Calculated properties

SrLaCu2As2 (P-3m1); r2SCAN meta-GGA; Cu–As nearest-neighbor distance: 2.42 Å; La–Cu nearest-neighbor distance: 3.14 Å; Sr–As nearest-neighbor distance: 3.25 Å
Li2PaTe3 (C2/m); r2SCAN+rVV10 shifted to the HSE06 gap; calculated absorption onset relative to the band gap: 0.06 eV; lowest photon energy with direct absorption coefficient α_dir ≥ 10 μm⁻¹: 3.19 eV; direct-transition absorption coefficient α(589 nm): 1.8 per μm; limiting efficiency of a 0.5-micrometre-thick solar cell based on the direct absorption spectrum: 17.0 %
In2Ga2Ge (P4/mbm); r2SCAN meta-GGA; mean Bader basin volume V_Bader of In: 25.1 Å^3; mean Bader basin volume V_Bader of Ga: 19.2 Å^3; mean Bader basin volume V_Bader of Ge: 23.6 Å^3
Ag5Au2Te4 (C2/m); r2SCAN+rVV10; intensity reflection coefficient at 450 nm: 36 %; intensity reflection coefficient at 550 nm: 37 %; intensity reflection coefficient at 633 nm: 34 %; intensity reflection coefficient at 650 nm: 33 %
CoNi6Cu2 (P-6m2); r2SCAN meta-GGA; saturation magnetization: 0.70 T; spin polarisation P(EF): -67 %
YMgZr2 (P4mm); r2SCAN meta-GGA; imaginary part of the interband dielectric function at 0.5 eV: 74; imaginary part of the interband dielectric function at 0.75 eV: 44; imaginary part of the interband dielectric function at 1 eV: 41; imaginary part of the interband dielectric function at 1.25 eV: 33; imaginary part of the interband dielectric function at 1.5 eV: 30; imaginary part of the interband dielectric function at 2 eV: 20
ScZr3C4 (P2/c); r2SCAN meta-GGA; hyperbolic bandwidth: 0.00 eV; avg. Im ε_inter for λ from 800 to 2500 nm: 22
MnCr3(PO4)4 (Pm); r2SCAN+U; saturation magnetization: 0.045 T